Computed values

## Li₂O₂ (P-62m)
r2SCAN results
me*: 0.80 m_0

## ScTl₄Cl₇ (C2/m)
r2SCAN+rVV10 results
me*: 3.40 m_0

## RuTa₂P₆O₂₁ (P2₁/c)
r2SCAN results
me*: 4.60 m_0

## Na₄OBr₂ (I4/mmm)
r2SCAN results
me*: 0.35 m_0